DFT results

wurtzite ZnO (P63mc), Te on O's site, net spin 0 μB at charge +6 and 1 μB at charge +5 by DD-r2SCAN (remark: the same atoms are lower as another defect; it has rearranged away from the named sites; one charge is never the lowest (negative U); an unsure charge correction) → mass-weighted atomic displacement between the relaxed +6 and +5 charge states 14.60 amu^½ Å, maximum displacement of any atom between the q = +6 and q = +5 geometries 1.00 Å
corundum (Al2O3), complex formed by a vacant O site and a N substitutional on O, total magnetic moment 1 μB for q = +2 and 0 μB for q = +1, metastable configuration at q = +2 by HISS → mass-weighted atomic displacement between the relaxed +2 and +1 charge states 1.69 amu^½ Å, maximum displacement of any atom between the q = +2 and q = +1 geometries 0.15 Å
monoclinic Ga2O3, complex formed by a vacant O site and a Ti substitutional on Ga, Ga site with 6 O neighbours at a mean 2.00 Å and O site with 4 Ga neighbours at a mean 2.01 Å, magnetic moment 1 μ_B at q = +2 and 0 μ_B at q = +1, metastable configuration at q = +1 by DFT-HSE06 (remark: one charge is never the lowest (negative U); it has rearranged away from the named sites; the pair isn't bound at some charges) → mass-weighted atomic displacement between the relaxed +2 and +1 charge states 12.31 amu^½ Å, maximum displacement of any atom between the q = +2 and q = +1 geometries 1.36 Å
rutile GeO2 (P4_2/mnm, tetragonal), Mn substitutional on Ge, total magnetic moment 3 μB for q = 0 and 4 μB for q = -1 by DFT-HSE06 → mass-weighted atomic displacement between the relaxed 0 and -1 charge states 1.27 amu^½ Å, maximum displacement of any atom between the q = 0 and q = -1 geometries 0.14 Å
O_i near the a-Al2O3/a-InGaZnO4 interface, within amorphous Al2O3, 0.9 Å off interface 2, attached to 2 O in charge state q = +2, to 3 Al in charge state q = -2 by DFT-HSE06 (remark: one site in one model; not converged with the cell's size; this method missed its lab check; includes rebonding) → ΔQ between the relaxed geometries of charge states 0 and -2 12.4 amu^½ Å
interstitial H in the near-interface region of the Al2O3/In0.5Ga0.5As(110) system, 8.0 Å into the In0.5Ga0.5As from interface 2, the lower (110) face of In0.5Ga0.5As against Al2O3, bonded to 1 As at charge +1, bonded to 1 Ga at charge -1 by DFT-HSE06 (remark: one site in one model; one charge is only metastable; this method missed its lab check; includes rebonding) → ΔQ between the relaxed geometries of charge states +1 and -1 15.1 amu^½ Å
alpha-quartz SiO2 (P3_221, trigonal), complex formed by a F substitutional on O and a C substitutional on O, total magnetic moment 1 μB for q = +2 and 0 μB for q = +1, metastable configuration at q = +1 by HISS (remark: one charge is never the lowest (negative U); a lower electronic state was found; the pair isn't bound at some charges) → mass-weighted atomic displacement between the relaxed +2 and +1 charge states 8.89 amu^½ Å, maximum displacement of any atom between the q = +2 and q = +1 geometries 1.07 Å
O interstitial at SiO2/4H-SiC interfaces on the two polar faces, 0.3 Å from interface 1 into the 4H-SiC, Si-face (0001) 4H-SiC in contact with SiO2, 1×C + 1×Si bonds for Q = 0, 2×Si bonds for Q = -2 by DFT-HSE06 (remark: one site in one model; the defect moves or rebonds away from this site; its depth differs with its charge; this method missed its lab check; includes rebonding) → ΔQ between the relaxed geometries of charge states 0 and -2 14.0 amu^½ Å
beta-Si3N4, complex formed by a Ge substitutional on Si and a Ge substitutional on Si, total magnetic moment 1 μB for q = -1 and 0 μB for q = -2, metastable configuration at q = -2 by HISS (remark: one charge is never the lowest (negative U)) → mass-weighted atomic displacement between the relaxed -1 and -2 charge states 2.62 amu^½ Å, maximum displacement of any atom between the q = -1 and q = -2 geometries 0.39 Å
zincblende SiGe, complex formed by a vacant Si site and a P substitutional on Si, ordered alloy, total magnetic moment 1 μB for q = 0 and 2 μB for q = -1 by HISS (remark: the spin is unsure; the same atoms are lower as another defect) → mass-weighted atomic displacement between the relaxed 0 and -1 charge states 2.96 amu^½ Å, maximum displacement of any atom between the q = 0 and q = -1 geometries 0.30 Å
monoclinic ZrO2 (P21/c), interstitial Zr, net spin 0 μB at charge 0 and 1 μB at charge -1, in a metastable form at charge 0 by HISS → mass-weighted atomic displacement between the relaxed 0 and -1 charge states 8.98 amu^½ Å, maximum displacement of any atom between the q = 0 and q = -1 geometries 0.79 Å
Si on Hf's site near the interface of monoclinic HfO2(001) on amorphous SiO2, depth 3.9 Å into m-HfO2 measured from interface 1, 7 O neighbours by DFT-HSE06 (remark: one site in one model; a metastable level; includes a wider rearrangement of the stack; involves a charge at which the stack's own anions bond to each other; this method missed its lab check; includes rebonding) → ΔQ between the relaxed geometries of charge states +2 and +1 13.3 amu^½ Å
cassiterite (SnO2), C substitutional on O, total magnetic moment 0 μB for q = 0 and 1 μB for q = -1 by DD-r2SCAN (remark: one charge is never the lowest (negative U); a lower electronic state was found) → mass-weighted atomic displacement between the relaxed 0 and -1 charge states 1.98 amu^½ Å, maximum displacement of any atom between the q = 0 and q = -1 geometries 0.09 Å
wurtzite AlN (P6_3mc, hexagonal), Re substitutional on Al, total magnetic moment 0 μB for q = 0 and 1 μB for q = -1, metastable configuration at q = -1 by DD-r2SCAN → mass-weighted atomic displacement between the relaxed 0 and -1 charge states 1.37 amu^½ Å, maximum displacement of any atom between the q = 0 and q = -1 geometries 0.13 Å
hexagonal La2O3, O self-interstitial, total magnetic moment 1 μB for q = -1 and 0 μB for q = -2 by DD-r2SCAN (remark: one charge is never the lowest (negative U)) → mass-weighted atomic displacement between the relaxed -1 and -2 charge states 3.98 amu^½ Å, maximum displacement of any atom between the q = -1 and q = -2 geometries 0.19 Å
hexagonal GaN, interstitial Fe, total magnetic moment 4 μB for q = +2 and 3 μB for q = +1 by DFT-HSE06 → mass-weighted atomic displacement between the relaxed +2 and +1 charge states 1.91 amu^½ Å, maximum displacement of any atom between the q = +2 and q = +1 geometries 0.13 Å
substitutional zinc (Zn_Hf) near the interface in an amorphous HfO2-on-InGaZnO4 stack, both layers amorphous, interface 2, depth 0.5 Å into a-HfO2, 8 oxygen neighbors by DFT-HSE06 (remark: one site in one model; a metastable level; includes a wider rearrangement of the stack; involves a charge at which the stack's own anions bond to each other; not converged with the cell's size; this method missed its lab check; includes rebonding) → ΔQ between the relaxed geometries of charge states +2 and +1 5.7 amu^½ Å
HfO2 (Pca2_1, orthorhombic), Si substitutional on Hf, total magnetic moment 0 μB for q = 0 and 1 μB for q = -1, metastable configuration at q = 0 by DFT-HSE06 → mass-weighted atomic displacement between the relaxed 0 and -1 charge states 5.13 amu^½ Å, maximum displacement of any atom between the q = 0 and q = -1 geometries 0.46 Å
a Si vacancy near the interface of Hf0.5Zr0.5O2/SiO2 on Si(001), 1.7 Å into the Si from interface 1, the upper (001) face of Si against SiO2, at a site bonded to 4 Si by DFT-HSE06 (remark: one site in one model; one charge is only metastable; the defect moves or rebonds away from this site; includes a wider rearrangement of the stack; this method missed its lab check; includes rebonding) → ΔQ between the relaxed geometries of charge states +2 and 0 13.2 amu^½ Å
3C-SiC (F-43m), Mg on Si's site, net spin 3 μB at charge +1 and 2 μB at charge 0 by HISS → mass-weighted atomic displacement between the relaxed +1 and 0 charge states 0.90 amu^½ Å, maximum displacement of any atom between the q = +1 and q = 0 geometries 0.07 Å
diamond (C), substitutional Y atom, total magnetic moment 1 μB for q = +2 and 0 μB for q = +1 by DD-r2SCAN (remark: may be a broken-symmetry spin state; the spin is unsure) → mass-weighted atomic displacement between the relaxed +2 and +1 charge states 2.43 amu^½ Å, maximum displacement of any atom between the q = +2 and q = +1 geometries 0.23 Å
Si-I, complex formed by a substitutional Te atom and a substitutional Te atom, total magnetic moment 1 μB for q = +1 and 0 μB for q = 0 by DFT-HSE06 (remark: depends on the cell's size) → mass-weighted atomic displacement between the relaxed +1 and 0 charge states 0.84 amu^½ Å, maximum displacement of any atom between the q = +1 and q = 0 geometries 0.05 Å
zinc-blende GaAs (F-43m), O on As's site next to interstitial H, net spin 0 μB at charge +2 and 1 μB at charge +1 by DFT-r2SCAN (remark: one charge is never the lowest (negative U)) → mass-weighted atomic displacement between the relaxed +2 and +1 charge states 4.48 amu^½ Å, maximum displacement of any atom between the q = +2 and q = +1 geometries 0.81 Å
CaF2 (Fm-3m), interstitial H, net spin 1 μB at charge 0 and 0 μB at charge -1 by HISS (remark: one charge is never the lowest (negative U)) → mass-weighted atomic displacement between the relaxed 0 and -1 charge states 2.79 amu^½ Å, maximum displacement of any atom between the q = 0 and q = -1 geometries 0.14 Å